DFT results

compound  space group  system  theory  remark  result
InGaZnO₄ quenched into the amorphous state at 3 K ps⁻¹  -  O atom (bonded to 2 In and 2 Zn; to 1 In and 2 Zn without the defect; 2.53 Å from the defect) at an O vacancy with one H 2.2 Å away (charge -1; as H on metal; the missing O was bonded to 1 In, 1 Ga and 2 Zn; the metals nearest to the vacant site are Ga at 1.7 Å, Zn at 1.8 Å, Zn at 2.3 Å, In at 2.4 Å and Zn at 2.9 Å)  HSE06 on r2SCAN geometries  such values missed their lab check; a learned potential made the glass; metals trap two of the electrons, and in HSE06 such forms are almost never as stable as charge +1  ¹⁷O QCC (C_Q) -3.46 MHz
GaMe3 adsorbed on AlN(0001), with three F for every four top Al atoms  -  coverage 1.00 per nm², reacted: split into GaC2H6 (on Al and F) and CH3 (on Al), 1 Ga-C bond opened  rev-vdW-DF2//r2SCAN+rVV10  not checked against measurements; the slab has an unscreened polarization field; other products may be lower  adsorption energy of the reacted state relative to the gas-phase molecule (negative if exothermic) -2.44 eV
H interstitial near the o-Hf₀.₅Zr₀.₅O₂(100)/a-Al₂O₃ interface  -  3.6 Å into the amorphous Al2O3 from interface 1, bonded to 1 O at charge +1, bonded to 2 Al at charge -1, Fermi level at the VBM of orthorhombic Hf0.5Zr0.5O2, against H2 molecules  HISS  one site in one model; not checked against measurements  E_form(q = 0) 2.61 eV; E_form(q = -1) 5.71 eV
θ-alumina  -  missing Al atom neighboring Hf replacing Al, charge -1, spin 1/2, on the Al site with 4 O at a mean 1.77 Å and the Al site with 6 O at a mean 1.93 Å, about Cs symmetry, nucleus: Al with 6 O at 1.84 to 1.97 Å, part of the defect, 3.48 Å from the atom with the most spin  DD-PBE0 on HSE06 geometries  -  aluminum-27 nuclear quadrupole coupling eQV_zz/h 3.86 MHz; spin-up minus spin-down electron count in the atom's Voronoi cell 0.000 electrons
reaction Ti(N(CH3)2)2Cl2* → Ti(N(CH3)2)2Cl* + Cl* on Si-terminated C54-TiSi2(111) precovered with 7.3 CH3 per nm²  -  supercell area of 1.36 nm²  harmonic transition-state theory on rev-vdW-DF2  this method missed its lab check on clean surfaces' barriers; the surface itself rearranges; the layer rearranges into a lower form than its reference; an adsorbed state may be short-lived; the layer has a lower arrangement that the search missed; counts from the reactant's rearranged layer; the top may be too high, as its layer is in a higher form than the reactant's; may include a further rebuilding of the surface; may be too fast, as any rise to the separated fragments isn't counted  log10 k_fwd (s⁻¹) at 200 °C -5.2; log10 k_fwd (s⁻¹) at 300 °C -2.4; log10 k_fwd (s⁻¹) at 400 °C -0.4
ordered Hf₀.₅Zr₀.₅O₂  Pc  missing Hf atom, total magnetic moment 0 μB for q = 0 and 1 μB for q = -1  HISS  the same atoms are lower as another defect; a lower electronic state was found; the carrier changes its orbital on the way; one vibration describes it poorly; from an extrapolated curve; such barriers missed their lab check, and real ones can be far lower  classical activation energy for electron capture at charge 0, from the CC diagram 0.04 eV
β-silicon nitride  -  Na interstitial defect, q = +1  HSE06 hybrid DFT  rough, as an atom is too loosely held to be harmonic  radial force constant kr between Na and each of its 6 nearest N neighbours 0.5 eV/Å²
unsupported 6-cation-layer Hf₀.₅Zr₀.₅O₂ (1̄11) slab cleaved from the monoclinic P21/c phase  -  Hf and Zr in alternate planes, bare, 1 Zn on Hf sites and 1 O vacancy per 44 Å² cell, dopants in the outermost cation layer  r2SCAN+rVV10  not checked against measurements  mean effective co-ordination number of zinc 3.5; average Zn bond length 1.987 Å; average Bader effective charge of Zn 1.33 e; separation of the closest Zn–V_O pair 2.40 Å; mean change of the bond vectors well away from the dopants 0.01 Å
indium gallium oxide (amorphous, 2 In per 1 Ga)  -  In atom (bonded to 5 O; to 6 O without the defect; 3.92 Å from the defect) at interstitial H (charge -1; as H on metal; nearest metals Ga at 1.6 Å, In at 2.1 Å, In at 2.6 Å, In at 3.2 Å and In at 3.5 Å)  LAK on r2SCAN geometries  such values missed their lab check, which had only other elements; a learned potential made the glass; usually not the lowest form at this charge  nuclear quadrupole interaction constant C_Q(¹¹⁵In) 297 MHz
C  Fd-3m  Co on C's site, charge 0, spin 1/2, about C2v symmetry  r2SCAN on HSE06 geometries  -  total carbon spin population 0.49 electrons; total cobalt spin population 0.51 electrons
hydroxylated m-HfO₂(1̄11) with 2.3 terminal and 2.3 bridging OH per nm²  -  reaction O-H* + O-SiH3* → (O)2SiH2* + H2 (later ligand exchange; following O-H* + SiH3(NiPr2) → O-SiH3* + HNiPr2; the grafted Si is bonded to two O of the surface), cell area 1.31 nm²  rev-vdW-DF2//r2SCAN+rVV10  r2SCAN+rVV10 missed its lab check on barriers; a higher saddle may lie on the way; the saddle covers only a later part of the step; the saddle covers only part of the step  ΔE‡_rev (adsorbed products → TS) 0.16 eV
transition state of the gas-phase protolysis SiH2(N(CH3)2)(OH) + H2O → SiH(N(CH3)2)(OH)2 + H2  -  singlet pathway  ωB97X-D3(BJ)  -  imag. freq. (abs. value) 1136 cm^-1; silicon–hydrogen interatomic distance for the additional bond joining the reactants 1.89 Å; Mayer bond index of the additional Si–H bond joining the two reactants 0.15; q_Hirshfeld (first reactant fragment) -0.10 e